Q: What does r²SCAN+rVV10 give for C7H7NO3S [P-1]?
A: The elastic constant (C11) is 27.4 GPa, the elastic constant (C12) is 11.0 GPa, the elastic constant (C13) is 15.4 GPa, the elastic constant (C22) is 22.1 GPa, the elastic constant (C23) is 7.8 GPa and the elastic constant (C33) is 33.0 GPa.

Q: What does DFT-r2SCAN give for ScCo3C [Pm-3m]?
A: The elastic constant (C11) is 362 GPa, the elastic constant (C12) is 80.3 GPa and the elastic constant (C44) is 68.3 GPa.

Q: What does DFT-r2SCAN give for La3Ga4Ge2 [C2/m]?
A: The elastic constant (C11) is 130 GPa, the elastic constant (C12) is 52.5 GPa, the elastic constant (C13) is 19.1 GPa, the elastic constant (C22) is 164 GPa, the elastic constant (C23) is 23.0 GPa and the elastic constant (C33) is 172 GPa.

Q: What does r²SCAN+rVV10 give for Ba5VN5 [C2/m]?
A: The elastic constant (C11) is 80.2 GPa, the elastic constant (C12) is 27.1 GPa, the elastic constant (C13) is 10.9 GPa, the elastic constant (C22) is 85.0 GPa, the elastic constant (C23) is 19.6 GPa and the elastic constant (C33) is 37.2 GPa.

Task: estimate the r²SCAN+U result for nickelblödite (Na2Ni(SO4)2·4H2O).
Answer: elastic constant (C44) 23.1 GPa, elastic constant (C55) 21.5 GPa, elastic constant (C66) 31.5 GPa, elastic constant (C15) -2.4 GPa, elastic constant (C25) -2.0 GPa and elastic constant (C35) 1.7 GPa

Task: estimate the DFT-r2SCAN result for Al3RhS6 [R-3].
Answer: elastic constant (C15) 12.1 GPa

Task: estimate the DFT-r2SCAN result for Sr4Ca3Pt2 [C2/m].
Answer: elastic constant (C11) 35.7 GPa, elastic constant (C12) 20.4 GPa, elastic constant (C13) 13.4 GPa, elastic constant (C22) 42.8 GPa, elastic constant (C23) 20.4 GPa and elastic constant (C33) 24.8 GPa

Q: What does DFT-r2SCAN give for barium lanthanum indate [P2_1/c]?
A: The elastic constant (C46) is -0.8 GPa.